| Compound | Symmetry | Theory | Remark | Mixing enthalpy with respect to Pm NbReSe4 and Pm NbWSe4 [meV/atom] |
|---|---|---|---|---|
| Nb2ReWSe8 | Cm | DFT (LDA) | doubtful: it includes the strain energy of another functional's geometry | -4.229 |